With HSE06, we obtain for the V_O-Mg_Hf associate in HfO₂ (Pca2₁, #29) (charge -1, spin 1/2, on the O site with 3 Hf at a mean 2.10 Å, about C1 symmetry, nucleus: Hf with 6 O at 2.02 to 2.20 Å, with the most spin) (remark: hardly checked against measurements for such a metal; the electron may be partly the host's own; the orbital term is left out, and may be large; the isotropic part lacks core polarization) a ¹⁷⁷Hf principal hyperfine coupling constant (smallest in magnitude) of 154 MHz, an intermediate-magnitude principal value of the ¹⁷⁷Hf hyperfine tensor of 157 MHz and a largest-magnitude principal value of the ¹⁷⁷Hf hyperfine tensor of 185 MHz.

Calculations on the dissociation of [Bi(CH₃N₅)(OH)(H₂O)₅]²⁺ into [Bi(CH₃N₅)(OH)₂(H₂O)₃]⁺, H₂O and H⁺ in water (ligand, in any protonation state: 5-aminotetrazolate) with ωB97M-V/SMD//B3LYP-D4 with no outer waters and a literature proton hydration energy (remark: this method missed its lab check; the method's mean absolute error on like measurements is 4.1 log units) yield a dissociation constant (pKa, 25 °C) of -0.6 and a Δ_rG⦵(25 °C) of -3.5 kJ/mol.

Calculations on interstitial O near the interface of Al2O3 on cation-terminated In0.5Ga0.5As(001) (0.7 Å into the In0.5Ga0.5As from interface 2, the lower cation-terminated (001) face of In0.5Ga0.5As against Al2O3, bonded to 1 Al + 1 Ga + 1 In at charge 0, bonded to 1 Al + 1 Ga at charge -2) with HSE06 (remark: one site in one model; one charge is only metastable; the defect moves or rebonds away from this site; not converged with the cell's size; this method missed its lab check; includes rebonding) yield an offset ΔQ of the potential energy minima in the configuration coordinate diagram, 0/-2 of 23.1 amu^½ Å.

With RPBE on rescaled r2SCAN geometries, we obtain for a free-standing 1.34 nm diameter [100] nanowire of Os₂Al₃ (I4/mmm, #139) (modeled as a periodic Al₁₉Os₁₃ cell of 32 atoms) (remark: not checked against measurements) an excess energy with respect to bulk at 0 K with metallic osmium as the reference for surplus atoms of 0.576 eV per atom and an excess energy normalised by nominal surface area (T = 0 K, extra atoms referred to osmium metal) of 2.21 J m-2.

With r2SCAN with a full core hole, we obtain for an O atom (neighbours Zn at 2.02 Å (which has 4 O), Zn at 2.04 Å (4 O), In at 2.12 Å (5 O), Zn at 2.21 Å (5 O); 2.69 Å from the defect) at an O vacancy (charge +2; the missing O was bonded to 2 In and 1 Zn; nearest metals Zn at 2.1 Å, In at 2.2 Å, In at 2.3 Å, In at 3.3 Å and Zn at 3.5 Å) in amorphous In-Ga-Zn oxide (In:Ga:Zn = 2:1:3) (remark: such values missed their lab check; a learned potential made the glass) an E_onset(with defect) − E_onset(without defect) for the same atom's O K-edge absorption of -0.56 eV and a change in oxygen K-edge X-ray absorption centroid energy from that of the same atom without the defect of 0.55 eV.

Calculations on the reaction SiH3* → SiH2* + H* (decomposition of an adsorbed fragment; the group's H moves to a surface C atom that is bonded to its site) at two bonded surface atoms (C-SiH3 and bare C) on diamond(110) that is otherwise H-covered (cell area 1.07 nm²) with transition-state theory on r2SCAN+rVV10 (remark: this method missed its lab check on barriers; the reference surface relaxed to a lower form) yield a log₁₀ k at 700 °C (barrier crossing, k in s⁻¹) of 8.1, a log₁₀ k at 900 °C (barrier crossing, k in s⁻¹) of 8.9 and a log₁₀ k at 1100 °C (barrier crossing, k in s⁻¹) of 9.6.

Calculations on the surface reaction CH₂CO_ads → CH₂C_ads + O_ads on NiSi(010) terminated by both Ni and Si atoms (axis convention b < a < c) with rev-vdW-DF2 yield a TS C···O distance (bond cleavage) of 1.86 Å, a rigid-slab imaginary frequency at the first-order saddle point, given as a positive number of 310 cm^-1, a total net Bader charge of the adsorbed species in the TS geometry of -2.38 e and a ZPVE correction to the forward barrier height of -0.08 eV.

With LC-ωPBE-D3(BJ)/SMD//B3LYP-D4, we obtain for the aqueous reaction of H₃PO₄ with SiF₃–NHSiF₃ (a molecular model of silicon nitride) to cleave the Si–N linkage (extra explicit waters: 3, etchant: 1 M, mechanism: associative) (remark: this method missed its lab check; ωB97M-V's Si-N barriers are far below those from measured etch rates) a Gibbs free energy barrier at 25 °C (largest rise from the reactants or any preceding minimum) of 41.0 kJ/mol and a log10 of the Eyring rate constant per bond (s⁻¹) at 25 °C and 1 M etchant of 5.6.

Calculations on the ligand transfer Cl* + Hacnac → acnac* + HCl (acnac = 4-iminopent-2-en-2-olate), which hands acnac to a top Cu atom (originally bonded to 3 Cl) on CuCl surface with (110) orientation (1.60 nm² supercell) with r2SCAN+rVV10 (remark: not checked against measurements; other bonds change too; the whole slab distorted, so it may not be the real surface) yield a binding energy of the reactant on the surface before reaction (negative if bound) of -1.19 eV.

Calculations on the SiH₂I₂ + bare rutile TiO₂(110) system (coverage 0.87 per nm², reacted: split into SiH2I (on O and Ti) and I (on Ti), 1 I-Si bond opened) with rev-vdW-DF2//r2SCAN+rVV10 (remark: not checked against measurements; depends on the slab's thickness; other products may be lower) yield a reactive adsorption energy from the gas (negative if exothermic) of -1.99 eV.

Calculations on N₂ adsorbed on ethylbenzene-precovered Mo(110) (1.7 PhEt/nm²) (1.75 nm² cell, PhEt: ethylbenzene) with rev-vdW-DF2 (remark: the search may have missed a lower arrangement of the layer) yield a shortest N-Mo distance (adsorbate N, surface Mo) of 2.06 Å and an intra-adsorbate N–N bond length of 1.33 Å.

With HSE06+D3(BJ)//r2SCAN+rVV10, we obtain for a 4-atom Ru cluster on bare GaN(10-10) (unreacted with the surface) (remark: the same calculation in r2SCAN+rVV10 missed its lab check; a larger cell may hold a lower, longer shape; the program warned about an electronic state; its magnetic state differs between methods) a heaped or upright form energy, taken relative to the flat-lying form of -0.20 eV.